amorphous Si3N4 with 4.3 NH2 and 4.3 NH per nm², reaction N-H* + SiH2I2 → N-SiH2I* + HI, 1.16 nm² cell, gas at 10 Pa
functional: transition-state theory on r²SCAN+rVV10
remark: this method missed its lab check on sticking probabilities; its edge-sharing tetrahedra may be unusually reactive; one patch of a glass that a learned potential made; the adsorbed by-product has given its proton to another atom; the slab has a lower form
log10 of the reverse rate constant in s⁻¹ (250 °C): 3.0